Computed values

Task: estimate the r2SCAN meta-GGA result for RbTa2N3 [P-3m1].
Answer: net magnetic moment μ 0.00 μB per atom

Q: What does HSE06 hybrid DFT give for LuHfTaO6 [P212121]?
A: The net magnetic moment μ is 0.00 μB per atom.

Task: estimate the r2SCAN+rVV10 result for AlIrCl6 [C2].
Answer: net magnetic moment μ 0.00 μB per atom

Q: What does PBE0 give for Ca2HfTiO6 [P21/c]?
A: The net magnetic moment μ is 0.00 μB per atom.

Q: What does r2SCAN meta-GGA give for Ca2Zr10Sb2N5 [I-4m2]?
A: The net magnetic moment μ is 0.00 μB per atom.

Task: estimate the r2SCAN meta-GGA result for RbSr3Ge2Ta2O12 [Pn-3m].
Answer: net magnetic moment μ 0.05 μB per atom

Task: estimate the rev-vdW-DF2 result for YCI [P21/c].
Answer: net magnetic moment μ 0.00 μB per atom

Task: estimate the r2SCAN meta-GGA result for KNa2SrPd6B2 [P6/mmm].
Answer: net magnetic moment μ 0.00 μB per atom

Q: What does r2SCAN meta-GGA give for CaAlGeN3 [Cc]?
A: The net magnetic moment μ is 0.00 μB per atom.

Task: estimate the r2SCAN meta-GGA result for Ba26YO26N [P-3m1].
Answer: net magnetic moment μ 0.00 μB per atom

Q: What does r2SCAN+rVV10 give for Bi12Se19 [C2/m]?
A: The net magnetic moment μ is 0.00 μB per atom.

Q: What does r2SCAN+rVV10 give for ZrTiFeNiSb2 [I212121]?
A: The net magnetic moment μ is 0.00 μB per atom.

Task: estimate the r2SCAN+rVV10 result for PbPtI6 [P-31c].
Answer: net magnetic moment μ 0.00 μB per atom

Q: What does r2SCAN meta-GGA give for Cu21Mn3Si3O12(PO4)5 [P3]?
A: The net magnetic moment μ is 0.00 μB per atom.

Task: estimate the r2SCAN+rVV10 result for As2S7 [Imm2].
Answer: net magnetic moment μ 0.00 μB per atom

Task: estimate the r2SCAN meta-GGA result for Ca6Nb21C26 [Fm-3m] (remark: the magnetic order is undecided).
Answer: net magnetic moment μ 0.02 μB per atom

Task: estimate the r2SCAN meta-GGA result for TaW4C5 [Amm2].
Answer: net magnetic moment μ 0.00 μB per atom

Task: estimate the vdW-DF-cx result for ScO(OH) (scandium oxide hydroxide) [R-3m].
Answer: net magnetic moment μ 0.00 μB per atom

Task: estimate the r2SCAN meta-GGA result for ReCoSi [Pnma] (remark: the magnetic order is undecided).
Answer: net magnetic moment μ 0.06 μB per atom

Q: What does r2SCAN+rVV10 give for MgSc2HfTe6 [Fdd2]?
A: The net magnetic moment μ is 0.00 μB per atom.

Q: What does DFT (PBEsol) give for filled β-Mn-type Mo3Re2C?
A: The net magnetic moment μ is 0.00 μB per atom.

Q: What does r2SCAN meta-GGA give for Zr3C2Sb [P63/mmc]?
A: The net magnetic moment μ is 0.00 μB per atom.

Q: What does r2SCAN+rVV10 give for LiTa4C14S8 [P3]?
A: The net magnetic moment μ is 0.00 μB per atom.

Task: estimate the r2SCAN+rVV10 result for Bi4Cu4O4S5 [P4/mmm].
Answer: net magnetic moment μ 0.00 μB per atom